We ran TPSS on monoclinic Zr2TaNb2Fe (C2/m, #12) (remark: doubtful: it includes the strain energy of another functional's geometry) and found that its alloy formation enthalpy from the R-3m parent compounds Zr2Nb3Fe and Zr2Ta3Fe is 1.094 meV atom⁻¹. When monoclinic Zr2Ta2NbFe (C2/m, #12) is calculated with HSE06 hybrid DFT (remark: doubtful: it includes the strain energy of another functional's geometry), the alloy formation enthalpy from the R-3m parent compounds Zr2Nb3Fe and Zr2Ta3Fe is 0.918 meV atom⁻¹.